Calculated properties

HSE06 on r2SCAN geometries predicts that an O atom (bonded to 1 In, 1 Ga and 1 Zn; 3.21 Å from the defect) at interstitial H (charge -1; as a hydroxyl; nearest metals Zn at 2.4 Å, Ga at 2.4 Å, Zn at 2.5 Å, In at 2.7 Å and In at 2.8 Å) in amorphous InGaZnO₄ (remark: such values missed their lab check; a learned potential made the glass; metals trap two of the electrons, and in HSE06 such forms are almost never as stable as charge +1) has a nuclear quadrupole coupling constant C_Q of ¹⁷O of 3.53 MHz.